First-principles data

We ran LAK on r2SCAN geometries on an O atom (bonded to 2 In and 1 Ga; to 2 In, 1 Ga and 1 Zn without the defect; 3.88 Å from the defect) at interstitial H (charge -1; as a hydroxyl; nearest metals Zn at 2.4 Å, In at 2.6 Å, In at 2.6 Å, Zn at 2.8 Å and In at 3.2 Å) in amorphous InGaZnO₄ (remark: such values missed their lab check; a learned potential made the glass; it may ionize in a larger cell; metals trap two of the electrons, and in HSE06 such forms are almost never as stable as charge +1; includes a lasting rearrangement of the glass) and found that its quadrupole coupling C_Q of ¹⁷O is 4.83 MHz.